Q: What does r2SCAN+rVV10 give for a free-standing (111) film of 10 cation layers cut from polar orthorhombic (Pca21) ZrO2 (polar axis c, with 1 × (F⁻ added on the positive face and O replaced by F on the negative face) per 46 Å² cell) (remark: the same calculation in HSE06 missed its lab check; the k-mesh can miss a band edge)?
A: The ionization energy from the bulk VBM at the positive polar surface is 7.48 eV and the E_vac − E_VBM(bulk) at the negative polar surface is 7.06 eV.

Q: What does r2SCAN+rVV10 give for an unsupported (111) nanosheet comprising 5 cationic layers of orthorhombic Pca21-HfO2 (polar axis ∥ c, H2O adsorbed on both sides (4 per side per 45 Å² cell), the positive side losing 1 H⁺ per cell to the negative side) (remark: the same calculation in HSE06 missed its lab check; some molecules are loosely bound and turn easily; sensitive to the arrangement of H; the k-mesh can miss a band edge)?
A: The ionization energy from the bulk VBM at the positive polar surface is 6.23 eV and the E_vac − E_VBM(bulk) at the negative polar surface is 5.23 eV.

Task: estimate the r2SCAN+rVV10 result for an unsupported 7-cation-layer Hf0.5Zr0.5O2 (100) slab cleaved from the antipolar Pbca phase (indices based on a 10.0 × 5.2 × 5.1 Å unit cell, layered Hf/Zr ordering, bare surfaces) (remark: the same calculation in HSE06 missed its lab check; the k-mesh can miss a band edge).
Answer: depth of the bulk valence band maximum below the higher of the two surface vacuum levels 7.91 eV and depth of the bulk valence band maximum below the lower of the two surface vacuum levels 7.77 eV